Task: estimate the DFT-r2SCAN result for monoclinic W3TaN4 (Pm).
Answer: mean distance from the Ta site to its 4 nearest neighbours 2.069 Å

Task: estimate the DFT-HSE06 result for monoclinic Ni2TaPO7 (Cm) (remark: not the ground state).
Answer: mean distance from the Ta site to its 4 nearest neighbours 1.871 Å

Task: estimate the DFT-PBEsol result for monoclinic TaSi4C5 (Cm).
Answer: mean distance from the Ta site to its 4 nearest neighbours 2.302 Å

Task: estimate the DFT-r2SCAN result for monoclinic InTaO4 (C2/m).
Answer: mean distance from the Ta site to its 4 nearest neighbours 1.903 Å